{"formula": "α-GeSe", "sg": "Pnma, no. 62", "xc": "r2SCAN-L", "remark": "doubtful: it includes the strain energy of another functional's geometry", "formation energy per atom [eV atom⁻¹]": -0.2, "measured": "formation enthalpy -50.3 kJ/mol (298.15 K, fluorine combustion calorimetry)"}
{"formula": "cubic Ru3Pt", "sg": "Pm-3m, no. 221", "xc": "HSE", "formation energy per atom [eV atom⁻¹]": 0.1}
{"formula": "AlB3P2As2", "sg": "P3m1", "xc": "PET-OMat-S (machine-learned potential)", "formation energy per atom [eV atom⁻¹]": -0.1}
{"formula": "Hf3NbN3", "sg": "R3m", "xc": "HSE", "formation energy per atom [eV atom⁻¹]": -1.3}
{"formula": "monoclinic WNiPt3", "sg": "Cm, no. 8", "xc": "SCAN", "remark": "doubtful: it includes the strain energy of another functional's geometry", "formation energy per atom [eV atom⁻¹]": -0.3}
{"formula": "monoclinic W2Re2TeSSe6", "sg": "Pm, no. 6", "xc": "rev-vdW-DF2", "formation energy per atom [eV atom⁻¹]": -0.3}
{"formula": "triclinic Cu2InGaTe2Se2", "sg": "P1, no. 1", "xc": "LDA", "formation energy per atom [eV atom⁻¹]": -0.3}
{"formula": "cubic TaAgCu4", "sg": "F-43m, no. 216", "xc": "PET-OMAD-S (machine-learned potential)", "formation energy per atom [eV atom⁻¹]": 0.1}
{"formula": "Y3PdAg2", "sg": "P-3m1", "xc": "r²SCAN", "formation energy per atom [eV atom⁻¹]": -0.5}
{"formula": "Ti3N4", "sg": "Pnma", "xc": "r²SCAN", "formation energy per atom [eV atom⁻¹]": -1.6}
{"formula": "rhombohedral In4Al3N2Sb5", "sg": "R3m, no. 160", "xc": "r²SCAN", "formation energy per atom [eV atom⁻¹]": 0.1}
{"formula": "trigonal CrTiAs2", "sg": "P-3m1, no. 164", "xc": "LDA", "remark": "doubtful: it includes the strain energy of another functional's geometry", "formation energy per atom [eV atom⁻¹]": -0.5}